At the vdW-DF-C09 level, MgCu2GeO4 [#82] shows a cell volume per atom of 12.0 A^3/atom.